First-principles data

| compound | case | theory | remark | result |
|---|---|---|---|---|
| α-cristobalite SiO2(101) surface with 4.9 single silanols/nm² | etch step (*O)2HfF2 + HF(g) → (*O)HfF3 + *OH (HF breaking the Hf-O back bond; once the site has reacted with 1 HF; Hf in place of the reacting Si atom; the site also has a dative bond to *OH), 1.63 nm² surface cell | RPBE//r2SCAN+rVV10 | not checked against measurements; other bonds change too | energy change on forming the product from the separated reactants at the most favourable site identified -0.47 eV |
| InGaZnO4 in the amorphous state | In atom (bonded to 5 O; 3.31 Å from the defect) at an O vacancy holding one H (charge -1; as H on metal; the missing O was bonded to 1 Ga and 2 Zn; nearest metals Zn at 1.9 Å, Ga at 2.0 Å, Zn at 2.1 Å, Ga at 2.6 Å and Zn at 2.9 Å) | LAK on r2SCAN geometries | such values missed their lab check, which had only other elements; a learned potential made the glass; metals trap two of the electrons, and in HSE06 such forms are almost never as stable as charge +1; includes a lasting rearrangement of the glass | ¹¹⁵In quadrupole coupling C_Q (eQV_zz/h) -136 MHz |
| bare α-Al2O3(0001) | band of the rock of CH3 bonded to Si (the highest in wavenumber of 3 such; 3 modes per cell) at the reacting site after the step SiMe3(NMe2) → SiMe3* + NMe2*, 1.4 nm² cell | DFT (PBEsol) | not checked against measurements; the product may have lower forms; rough, from few k-points | integrated IR absorption intensity per cell, summed over both in-plane polarisations 460 km/mol |
| bare Ir(111) | Si atom (in C2H6ClSi; bonded to 2 C and Cl, and to Ir of the surface) of reacted SiMe2Cl2 (split into C2H6ClSi (on Ir) and Cl (on Ir)), coverage 0.98 per nm² | r2SCAN on r2SCAN+rVV10 geometries | other products may be lower | Bader charge on Si in the ground state 2.47 e; final-state Bader charge of Si, including the core-hole charge 1.35 e; extra electrons in the adsorbate's Bader volumes with the core hole relative to the ground state (overestimate of charge transfer) 1.23 |